Simulation summary

At the DFT (r2SCAN) level, Ag₄Au₅Cu [P2/m] shows an electronic DOS in a window of about ±0.4 eV centered on the Fermi energy of 0.252 states/eV per atom.

According to HSE12s, the W₄Mo₄Cr (110) surface [Fmmm] (8.0 Å slab) has an electronic DOS in a window of about ±0.2 eV centered on the Fermi energy of 0.716 states/eV per atom.